DFT results

TiTaSb (I4/mmm) was studied in r²SCAN, where its net magnetic moment μ equals 0.00 μB/atom.
SrCu16Hg7Ge8S32 (Cm, No. 8) was studied in r2SCANh, where its net magnetic moment μ equals 0.00 μB/atom.
CeNiPb (Pnma, No. 62) was studied in r²SCAN, where its net magnetic moment μ equals 0.00 μB/atom.
Rh2CrIn (Fm-3m) was studied in r²SCAN, where its net magnetic moment μ equals 0.00 μB/atom.
CaGeN2 (I-42d) was studied in r²SCAN, where its net magnetic moment μ equals 0.00 μB/atom.
HfCuGa (P63/mmc, No. 194) was studied in r²SCAN, where its net magnetic moment μ equals 0.00 μB/atom.
Pt2Se3 (R-3m) was studied in vdW-DF-cx, where its net magnetic moment μ equals 0.00 μB/atom.
G-phase Hf6Ni16Si7 was studied in r²SCAN, where its net magnetic moment μ equals 0.00 μB/atom.
Mn12Ge5 (C2/m, No. 12) was studied in r²SCAN, where its net magnetic moment μ equals 0.00 μB/atom.
Within r²SCAN, Fe5Ge2 (C2/m, No. 12) is found to have a net magnetic moment μ of 1.87 μB/atom.
UHf3N4 (R-3m, No. 166) was studied in r²SCAN (remark: the magnetic order is undecided), where its net magnetic moment μ equals 0.26 μB/atom.
Within r²SCAN, Ta3Nb2Ru (C2/m) is found to have a net magnetic moment μ of 0.00 μB/atom.
LiBaGe2 (Pnma, No. 62) was studied in r2SCAN+rVV10, where its net magnetic moment μ equals 0.00 μB/atom.
Sc2Rh3Sn (P-3m1, No. 164) was studied in r²SCAN, where its net magnetic moment μ equals 0.00 μB/atom.
Within r²SCAN, Sr3In2O6 (Pmc21, No. 26) is found to have a net magnetic moment μ of 0.00 μB/atom.
AgMg3O4 (Pm-3m, No. 221) was studied in r²SCAN, where its net magnetic moment μ equals 0.00 μB/atom.